Calculated properties

When a surface Hf atom (bonded to 5 O, and to N of the adsorbate; 0.8 Å below the adsorbate-free surface's top heavy atom) beside intact adsorbed NH3 on clean (001) face of HfO₂ in the monoclinic phase (coverage 0.95 per nm²) is calculated with r²SCAN on r²SCAN+rVV10 geometries (remark: the surface is metastable, as it has a lower form), the ground-state QTAIM charge of Hf is 2.60 e and the Bader charge on Hf in the core-hole state, including the charge of the hole is 2.73 e.